Calculated properties

r²SCAN gives an O atom (bonded to 2 In, 1 Ga and 1 Zn; to 1 In, 1 Ga and 1 Zn without the defect; 2.42 Å from the defect) at an O vacancy holding one H (charge +1; as H on metal; the missing O was bonded to 1 In, 2 Ga and 1 Zn; nearest metals Zn at 1.9 Å, In at 2.0 Å, Ga at 2.4 Å, Ga at 2.9 Å and Ga at 3.2 Å) in a-In–Ga–Zn–O with cation ratio In:Ga:Zn = 1:2:1 (remark: not checked against measurements; a learned potential made the glass; includes a lasting rearrangement of the glass; without the cell's charged background, about 0.2 eV higher per unit of positive charge; with the core hole its sign may differ) an O 1s binding energy shift without final-state effects, relative to the O average in the defect-free film of -0.34 eV and an initial-state O 1s core-level binding energy shift relative to the same atom in the defect-free structure of 0.21 eV.
r²SCAN gives an O atom (bonded to 2 Ga and 2 Zn; 3.96 Å from the defect) at an O vacancy (charge 0; the missing O was bonded to 1 In, 1 Ga and 2 Zn; nearest metals Ga at 1.5 Å, Zn at 1.5 Å, Zn at 2.3 Å, In at 2.7 Å and Ga at 3.4 Å) in amorphous In-Ga-Zn oxide (In:Ga:Zn = 1:3:2) (remark: not checked against measurements; a learned potential made the glass; with the core hole its sign may differ) an O 1s binding energy shift without final-state effects, relative to the O average in the defect-free film of 0.13 eV and an initial-state O 1s core-level binding energy shift relative to the same atom in the defect-free structure of 0.21 eV.
r²SCAN gives an O atom (bonded to 2 In, 1 Ga and 1 Zn; 3.30 Å from the defect) at an O vacancy (charge +2; the missing O was bonded to 1 In, 2 Ga and 1 Zn; nearest metals Zn at 2.0 Å, In at 2.1 Å, Ga at 2.2 Å, Ga at 2.3 Å and In at 3.7 Å) in a-In–Ga–Zn–O with cation ratio In:Ga:Zn = 3:1:2 (remark: not checked against measurements; a learned potential made the glass; includes a lasting rearrangement of the glass; without the cell's charged background, about 0.2 eV higher per unit of positive charge; with the core hole its sign may differ) an O 1s binding energy shift without final-state effects, relative to the O average in the defect-free film of 0.20 eV and an initial-state O 1s core-level binding energy shift relative to the same atom in the defect-free structure of 0.07 eV.
r²SCAN gives an O atom (bonded to 2 In, 1 Ga and 1 Zn; 2.46 Å from the defect) at an O vacancy holding one H (charge -1; as H on metal; the missing O was bonded to 2 In and 2 Zn; nearest metals Zn at 1.7 Å, Zn at 1.9 Å, In at 2.7 Å, In at 2.7 Å and Ga at 3.2 Å) in amorphous InGaZnO4 (cooled at 270 K/ps) (remark: not checked against measurements; a learned potential made the glass; metals trap two of the electrons, and in HSE06 such forms are almost never as stable as charge +1; includes a lasting rearrangement of the glass; without the cell's charged background, about 0.2 eV higher per unit of positive charge; with the core hole its sign may differ) an O 1s binding energy shift without final-state effects, relative to the O average in the defect-free film of -0.05 eV and an initial-state O 1s core-level binding energy shift relative to the same atom in the defect-free structure of 0.21 eV.